When the reaction Ta(NH)I4* → Ta(NH)I3* + I* on N-terminated ε-TaN(10-11) is calculated with harmonic transition-state theory on rev-vdW-DF2 (remark: this method missed its lab check on barriers; a reactant or product has no intact minimum), the log10 k_f(200 °C) in s⁻¹ is 11.9, the log10 k_f(300 °C) in s⁻¹ is 12.0 and the log10 k_f(400 °C) in s⁻¹ is 12.0.
When substitutional fluorine in germanium (Ge) (optimal growth conditions for doping, F at -3.29 eV and Ge at 0 eV on a chemical-potential scale where the pure elements are 0) is calculated with r2SCAN with HSE06 band edges (remark: an unsure finite-size correction; not checked against measurements), the formation energy at the VBM for charge state +1 is 3.04 eV, the formation energy at the VBM for charge state 0 is 3.02 eV, the formation energy at the VBM for charge state -3 is 4.63 eV and the formation energy with the Fermi level at midgap is 3.02 eV.
We ran scalar-relativistic CCSD(T) on a two-atom system of uncharged Ni and Cs in free space (lowest electronic state found, relative to the separated-atom limit) (remark: not checked against measurements) and found that its V(r = 1.8 Å) is 2.567 eV.
When the reaction OH* + AcOH → OAc* + H2O (AcOH = acetic acid) on amorphous HfO2 with 6.7 OH per nm² (1.19 nm² cell, gas at 10 Pa) is calculated with transition-state theory on ωB97M-V//r2SCAN+rVV10 (remark: r2SCAN+rVV10 missed its lab check on sticking probabilities; one patch of a glass that a learned potential made; with estimated vibrations), the activation energy for reaction out of the adsorbed state from the Arrhenius equation at 250 °C is 0.27 eV, the decadic logarithm of the rate coefficient in s⁻¹ for reaction out of the adsorbed state at 250 °C is 10.6, the log10 of the back-reaction rate constant in s⁻¹ at 250 °C is 12.5 and the decadic logarithm of the reaction probability per incident molecule at 250 °C is 0.0.
When the gas-phase ion-pair formation e⁻ + SiCpF → SiCp⁺ + F⁻ + e⁻ is calculated with CCSD(T)//ωB97X-D3(BJ) (remark: not checked against measurements), the E_th (thermochemical, 0 K) is 7.92 eV.
When gaseous [GaI3]2 (name: gallium triiodide dimer) is calculated with PBE0-D3(BJ)//ωB97X-D3(BJ) (remark: not checked against measurements), the adiabatic ionization energy (AIE) including structural rearrangement of the cation is 8.31 eV and the electron affinity (adiabatic, anion rearranged) is 2.70 eV.
When Al(CH₃CH(CH₂)CH₃)2Cl(ad) → Al(CH₃CH(CH₂)CH₃)2(ad) + Cl(ad) on Al₃Ta(110) (Al-terminated) is calculated with harmonic transition-state theory on RPBE//rev-vdW-DF2 (remark: a pose with a barely broken bond is lower), the log10 k_f(200 °C) in s⁻¹ is 9.2, the log10 k_f(300 °C) in s⁻¹ is 9.8 and the log10 k_f(400 °C) in s⁻¹ is 10.2.
We ran transition-state theory on rev-vdW-DF2//r2SCAN+rVV10 on the reaction O-H* + SiPh(OMe)3 → O-SiPh(OMe)2* + MeOH (first ligand exchange) on amorphous SiO2 with 4.1 OH per nm² (1.45 nm² cell) (remark: r2SCAN+rVV10 missed its lab check on barriers; one patch of a glass that a learned potential made) and found that its log10[k(100 °C)/s⁻¹], starting from the adsorbed state is -4.6, its log10[k(200 °C)/s⁻¹], starting from the adsorbed state is -1.0, its log10[k(300 °C)/s⁻¹], starting from the adsorbed state is 1.3 and its log10[k(400 °C)/s⁻¹], starting from the adsorbed state is 3.0.